Calculated properties

compound; system; method; remark; result
Si(100)-(2×1) with two F atoms per dimer, one at each end; "N atom (bonded to 2 C and Hf; N-C 1.45 Å, N-Hf 2.06 Å) of intact adsorbed HfCp(NMe2)3, coverage 0.85 per nm²"; HSE06 ΔSCF on r2SCAN+rVV10 geometries; "not checked against measurements; partly dissociated, with a bond stretched by over 18%; at best metastable, as a reacted form is lower"; core-level shift of N 1s, referenced to N bonded to 2 C and Hf in isolated HfCp(NMe2)3, mean of 3 such atoms 0.62 eV
hydroxylated monoclinic HfO2(-111) slab carrying 2.3 terminal OH groups, 2.3 bridging OH groups and 2.3 H2O molecules per square nanometer of surface; "N atom (in C6H18N3Sn; bonded to 2 C and Sn; accepting an H bond from O) of the adsorbed product of the step O-H* + Sn(NMe2)4 → O-Sn(NMe2)3* + HNMe2, coverage 0.76 per nm²"; r2SCAN ΔSCF on r2SCAN+rVV10 geometries; "not checked against measurements; the product may have lower forms"; "N 1s binding energy shift with respect to N bound to 2 C and one Sn in gas-phase TDMASn -0.81 eV; initial-state N 1s CLS (ref.: N bonded to 2 C and Sn in gas-phase Sn(NMe2)4) 0.19 eV; screening part of the nitrogen 1s chemical shift, ref. N bound to 2 C and Sn in gaseous TDMASn -1.00 eV"
gallium mononitride (GaN); vacancy-Zn pair (Vac(N)–Zn(Ga)), charge 0, atom: N with 3 Ga at 1.91 to 1.94 Å and 1 Zn at 1.97 Å, 2.0 Å from the defect; r2SCAN ΔSCF; such values missed their lab check; "N 1s binding energy shift with respect to the pristine bulk -0.35 eV; initial-state N 1s binding-energy shift with respect to the pristine crystal -0.30 eV; final-state relaxation contribution to the N 1s BE shift from the perfect-lattice value -0.05 eV"
dried amorphous SiO2, with strained, exposed Si and 1.4 free OH per nm²; "N atom (bonded to 2 C and Zr; one of 3 alike) of intact adsorbed Zr(NEtMe)4, coverage 0.69 per nm²"; r2SCAN ΔSCF on r2SCAN+rVV10 geometries; "not checked against measurements; one small patch, and a learned potential made the glass; the surface is metastable, as it has a lower form; at best metastable, as a reacted form is lower"; "ΔEB(N 1s) relative to N bound to 2 C and Zr in TEMAZr vapor 0.57 eV; initial-state part of the N 1s shift (relative to N bonded to 2 C and Zr in gaseous Zr(NEtMe)4) 1.20 eV; final-state (screening) part of the N 1s shift (relative to N bonded to 2 C and Zr in gaseous Zr(NEtMe)4) -0.63 eV"
bare Cu(111); "N atom (in C2H6N; bonded to 2 C, and to 2 Cu of the surface) of reacted Sn(NMe2)4 (split into C6H18N3Sn (on Cu) and C2H6N (on Cu)), coverage 0.67 per nm²"; RPBE ΔSCF on r2SCAN+rVV10 geometries; "not checked against measurements; other products may be lower"; N 1s BE shift vs. N bonded to 2 C and Sn in Sn(NMe2)4(g) (WF of adsorbate-free surface added) -1.01 eV
bare a-Al2O3; N atom (bonded to H and 2 C, and to Al of the surface) of intact adsorbed HNMe2, coverage 0.90 per nm²; r2SCAN ΔSCF on r2SCAN+rVV10 geometries; "not checked against measurements; one small patch, and a learned potential made the glass"; "core-level N 1s binding-energy shift relative to N bonded to H and 2 C in gaseous HNMe2 1.97 eV; initial-state part of the N 1s shift (relative to N bonded to H and 2 C in gaseous HNMe2) 3.03 eV; final-state (screening) part of the N 1s shift (relative to N bonded to H and 2 C in gaseous HNMe2) -1.06 eV"
β-Si3N4(0001) with 6.0 NH2 and 6.0 NH per nm²; "N atom (in C8H20N3W; bonded to C and W; one of 2 alike) of the adsorbed product of the step N-W(NtBu)2(NMe2)* + NH3 → N-W(NtBu)2(NH2)* + HNMe2 (earlier: W(NtBu)2(NMe2)2 binds at N-H and loses NMe2 as HNMe2), coverage 0.67 per nm²"; HSE06 ΔSCF on r2SCAN+rVV10 geometries; "not checked against measurements; the product may have lower forms"; core-level N 1s binding-energy shift (relative to N bonded to C and W in gaseous W(NtBu)2(NMe2)2) -0.92 eV